Simulation summary

C_i near the SiO2/4H-SiC(1-100) interface, interface 2, 5.1 Å inside the a-SiO2, the +2 charge state binding to 1 O and 1 Si, the -2 state to 1 O and 2 Si
functional: HISS
remark: one site in one model; a metastable level in HSE06; includes a wider rearrangement of the stack; the same calculation in HSE06 missed its lab check
transition level above valence band of 4H-SiC (+1/0): 1.63 eV